monoclinic ZrHfCN in P2/m, under uniaxial strain of -1.5% in the [001] direction by PBEsol → longest N bond length in the first coordination shell 2.302 Å, average Poisson strain 0.346 %
orthorhombic Zr2N2ClBr in Pmm2, -0.8% biaxial strain parallel to (001) by PBE+D3(BJ) → longest N bond length in the first coordination shell 2.142 Å, ε⊥ (normal to the (001) plane) 0.779 %
orthorhombic Ta3CN2 in Amm2, under uniaxial strain of +0.75% in the [010] direction by PBEsol → longest N bond length in the first coordination shell 2.188 Å, average Poisson strain -0.197 %
monoclinic AlIn2N2As in Pm, +1.6% biaxial strain parallel to (010) by PBEsol → longest N bond length in the first coordination shell 2.524 Å, ε⊥ (normal to the (010) plane) -1.656 %